GaAlAs2 (C222), +1.5% biaxial strain in the (010) plane / PET-OMAD-S (machine-learned potential) / strain energy per atom: 3.037 meV per atom / half-trace of the in-plane stress tensor (compression negative): 1.405 GPa
rhombohedral CoNi2RuSi8 (#166), +2.4% biaxial strain in the (11-20) plane / MACE-MPA-0 (machine-learned potential) / strain energy per atom: 9.042 meV per atom / half-trace of the in-plane stress tensor (compression negative): 4.242 GPa
monoclinic AsGaIn3Sb3 (#8), +0.75% uniaxial strain along [100] / GGA-PBEsol / strain energy per atom: 0.399 meV per atom / tension-positive uniaxial stress: 0.563 GPa
MgZnO2 (P3m1), +1% biaxial strain in the (0001) plane / LDA+U / strain energy per atom: 1.121 meV per atom / half-trace of the in-plane stress tensor (compression negative): 1.860 GPa
rhombohedral GaInSc2Se6 (#146), -2% biaxial strain in the (0001) plane / SevenNet-0 (machine-learned potential) / strain energy per atom: 5.615 meV per atom / half-trace of the in-plane stress tensor (compression negative): -1.914 GPa
cubic CGe3Si4 (#215), -1% uniaxial strain along [111] / PET-OMAD-S (machine-learned potential) / strain energy per atom: 0.571 meV per atom / tension-positive uniaxial stress: -1.206 GPa
In3Al5N8 (P3m1), +4.5% uniaxial strain along [0001] / GGA-PBEsol / strain energy per atom: 21.80 meV per atom / tension-positive uniaxial stress: 13.02 GPa
Si3Ge5 (Pmm2), +1.5% biaxial strain in the (100) plane, other dimensions held / GFN1-xTB (tight binding) / strain energy per atom: 5.496 meV per atom / half-trace of the in-plane stress tensor (compression negative): 2.403 GPa